{"formula": "the 180° domain wall on (11-20) in wurtzite Al0.917Mg0.042Hf0.042N", "case": "the armchair inversion boundary, one random arrangement of 240 sites", "xc": "r2SCAN+rVV10", "lattice constant a (of a single domain) [Å]": 3.134, "lattice constant c (of a single domain) [Å]": 4.996}
{"formula": "wurtzite GaN with Mg on 4.17% of the cation sites and Nb on 2.08% of the cation sites", "case": "stress-free, one quasi-random Ga45Mg2NbN48 cell", "xc": "LDA", "remark": "not checked against measurements", "lattice constant a [Å]": 3.166, "lattice constant c [Å]": 5.148}
{"formula": "(010) 180° DW in polar Pca21-phase Hf0.750Zr0.250O2", "case": "phase flip of the tetragonal pattern, polar layers coincident across the wall, Pbca-like local stacking, a single random decoration of 168 lattice sites", "xc": "r2SCAN+rVV10", "lattice constant a (of a single domain) [Å]": 5.241, "lattice constant b (of a single domain) [Å]": 5.028, "lattice constant c (of a single domain) [Å]": 5.053}
{"formula": "25 cation% Mg-doped layered hexagonal ZnO (buckling suppressed, dopants filling complete columns parallel to c)", "case": "no applied stress or strain, modeled with a Zn36Mg12O48 cell", "xc": "r2SCAN+rVV10", "remark": "not checked against measurements", "lattice constant a [Å]": 3.439, "lattice constant c [Å]": 4.344}